DFT results

the reaction chd* → cyclo[CH2CHCHCHCHCH]* + H* on Rh(111) precovered with 9.9 F per nm², 1.01 nm² cell, chd: 1,3-cyclohexadiene by rev-vdW-DF2 => C-H bond length in the transition state (breaking bond) 1.49 Å, magnitude of the TS imaginary frequency with the slab atoms held fixed 677 cm^-1, net atomic Bader charges summed over the adsorbate in the transition state 0.60 e, ZPE difference between transition state and initial state -0.08 eV
amorphous In-Ga-Zn oxide (In:Ga:Zn = 1:4:1), Ga atom (bonded to 5 O; 3.68 Å from the defect) at interstitial H (charge -1; as H on metal; nearest metals Zn at 1.6 Å, Ga at 1.8 Å, Ga at 2.4 Å, Ga at 2.8 Å and Ga at 2.9 Å) by r2SCAN (remark: such values missed their lab check; a learned potential made the glass; usually not the lowest form at this charge; includes a lasting rearrangement of the glass) => quadrupole interaction constant C_Q of the ⁷¹Ga nucleus 10.5 MHz, ηQ 0.67
c-BN, nickel at the boron position (Ni(B)), charge 0, spin 3/2, about Td symmetry, nucleus: B with 4 N at 1.53 to 1.58 Å, 2.6 Å from the atom with the most spin, mean of 12 alike by PBEsol on HSE06 geometries (remark: the sign means little, as η is near 1) => ¹¹B nuclear quadrupole coupling eQV_zz/h 0.20 MHz
W [Im-3m], randomly placed Mg atoms on W sites, 6.0 per 100 lattice sites by PBEsol => shortest Mg–Mg distance 2.70 Å, shortest Mg–W distance 2.73 Å, shortest W–W distance 2.61 Å
α-quartz SiO2(10-10), vicinal silanol density 7.6 nm⁻², band of the O-H stretch of hydrogen-bonded OH bonded to Si (3 modes per cell) at the reacting site before the step O-H* + HfCl4 → O-HfCl3* + HCl, cell covering 1.3 square nanometres by PBEsol => ⟨d⟩ of the stretching bonds 1.002 Å
hydroxylated m-ZrO2 (-111) surface, bridging OH density 4.5 nm⁻², etch step *Zr + *OH + HBr(g) → *Zr-Br + H2O(g) (HBr turning OH into H2O), simulation cell with a 1.33 nm² cross-section parallel to the surface by r²SCAN+rVV10 => r(Zr-Br) in the product, atoms meant to bond 3.36 Å
the reaction Ni(iPr-amd)* → Ni* + iPr-amd* on Al-terminated Ni2Al3(10-11), iPr-amd: N,N'-diisopropylacetamidinate by rev-vdW-DF2 => Ni-N bond length in the transition state (breaking bond) 4.30 Å, magnitude of the TS imaginary frequency with the slab atoms held fixed 69 cm^-1, net atomic Bader charges summed over the adsorbate in the transition state -2.86 e, ZPE difference between transition state and initial state -0.05 eV
CdTe [F-43m], interstitial Na at the Cd core of the 30° Shockley partial, Burgers vector 1/6⟨112⟩, line along ⟨110⟩, glide plane (111), core structure: glide set, unreconstructed, one defect per 18.5 Å of line by HSE06 on r²SCAN geometries (remark: not checked against measurements; includes the potential of a charged line, which depends on the cell) => (+1/-1) transition level above the bulk valence band maximum for the defect at the dislocation core 1.17 eV
tetragonal SrTiO3 [I4/mcm], Mo on Ti's site, net spin 1 μB at charge +1 and 2 μB at charge 0 by HISS + one-dimensional multiphonon theory with HSE06 coupling (remark: depends on the cell's size; may include a distortion of the host itself; from an extrapolated curve; other routes probably dominate; such values missed their lab check badly, and real capture can be far faster) => direct NMP hole capture cross section, 300 K, charge state 0 6e-23 cm²
uncoated rutile-phase SnO2(110), ordered monolayer of the carboxylic acid C7H6O2 (R-COOH → RCOO* + H*, R = phenyl, H* on a surface anion), 4.66 × 10¹⁴ molecules/cm², 2 per cell by BEEF-vdW on rev-vdW-DF2 geometries (remark: this kind of calculation missed its lab check; sensitive to the slab's thickness; such changes were mostly too negative) => coating-induced vacuum level shift without band bending -1.87 eV
H-decorated •Ge≡Ge_3 center in the near-interface region of a GeO2/Ge(001) stack, at a depth of 0.8 Å in the Ge from interface 1 by r2SCAN (remark: one site in one model; a lower structure may be missing; not checked against measurements) => ΔE_rxn for passivation (ref. molecular H2, EF at Ge midgap, neg. = exothermic) -0.44 eV
amorphous-phase InGaZnO4, one Ar atom by PBE0-D3(BJ) on r²SCAN+rVV10 geometries (remark: not checked against measurements; a learned potential made the glass; in some cells the gas only turns or shifts at the saddle, or the barrier is only a lower bound for its path, or a lower path may be missing, or the top is approximate, as no saddle converged, or one of the path's saddles is unconfirmed, so the barrier may be too low) => gas permeation barrier, taken as the maximum insertion energy along the easiest path through the glass with respect to the free gas (median of 5 supercells) 4.24 eV, median percolation barrier for diffusion through 5 glass cells, each measured from its deepest site 2.85 eV